Formula, Space group, System, Functional, Unit cell dimension a [Å], Lattice parameter c [Å], "Doped-site bond distance d_avg, averaged over the 4 nearest neighbours [Å]", Atomic volume change ΔΩ/Ω_0 [%]
Ge2Si9C, "P3m1, No. 156", "Bi on the Ge site (next to 3 C and 1 Si), site fraction 1/6", PBEsol, 3.772, 18.69, 2.668, 1.599